First-principles data

With DFT-r2SCAN, we obtain for Ta substitution for Si at the Σ11 (113)[1-10] symmetric tilt GB in fluorite CoSi2 (replacing silicon 1.4 Å from the grain-boundary plane, one solute atom for every 0.94 nm²) (remark: not checked against measurements) a segregation energy relative to a substitutional site in bulk CoSi2 (negative = favorable segregation) of -0.38 eV.

Calculations on Ti substituting for Co at the coincidence interface of Si-terminated CoSi2(111) with β-Si3N4(0001) (solute on the most open Co site, one per 0.49 nm², 4:1 cell match, 0° rotation, Si3N4 strain -1.2% and -1.2%) with DFT-r2SCAN (remark: not checked against measurements; an idealized interface, with no sites tried inside the Si3N4) yield a segregation energy relative to a substitutional site in bulk CoSi2 (negative = favorable segregation) of -0.56 eV.